Formula; Theory; Remark; Result
the reaction CCHCH(O)CCC* → CCCCHO* + CHC* on Ru(10-11); optB88-vdW//rev-vdW-DF2; the same calculation in rev-vdW-DF2 missed its lab check; transition-state energy relative to the adsorbed reactant 0.70 eV
SiHF3(a) → SiF3(a) + H(a) on the Mo(321) facet; rev-vdW-DF2; "this method missed its lab check; the path may rise further; it probably has a faster way to split; only an estimate, as no saddle converged"; "transition-state energy relative to the adsorbed reactant 0.19 eV; E_TS relative to the gas-phase reactant -0.18 eV"